Computed values

Sc2ZrAg (Fm-3m) by DFT-LDA -> net magnetic moment μ 0.5 μB per atom
In4Sb2Se9 (P-3c1) by phonons at Γ and the response to a field (r2SCAN) -> ε_static as supplied to AMSET 43.5, effective polar phonon energy 20 meV